Simulation summary

RPBE gives diffusion of the interstitial C along the Σ7 (321)[-111] symmetric tilt grain boundary in CsCl-type NiAl (remark: not checked against measurements) a segregation energy referenced to the identical defect in bulk NiAl (negative values favor segregation) of -1.46 eV.

PBEsol predicts that diffusion of the pair of substitutional P and a vacancy on Ni sites along the coincidence interface of NiAl(110) with Si-terminated 3C-SiC(111) (matched at 10:14 surface cells, rotated by 10.9°, SiC strained by 1.4% and -0.6%) (remark: the same calculation in r2SCAN missed its lab check; an idealized interface) has a segregation energy referenced to the identical defect in bulk NiAl (negative values favor segregation) of -1.52 eV.